| Formula | Symmetry | Case | Theory | Mean specific surface energy [J/m²] | Average of the principal surface stresses (mean of both faces, tension positive) [N/m] |
|---|---|---|---|---|---|
| Zr₅AgSn₃ | P6₃/mcm, no. 193 | (101̄1) surface plane, Ag termination above Zr and, on the other side, Zr termination above Sn | r2SCAN meta-GGA | 1.57 | 2.7 |
| Y₁₀RhAl₃ | P6₃/mmc, no. 194 | (0001) surface plane, Y termination above 3 Y and, on the other side, 3 Y termination above Y₃RhAl₃ | r2SCAN meta-GGA | 1.25 | 0.9 |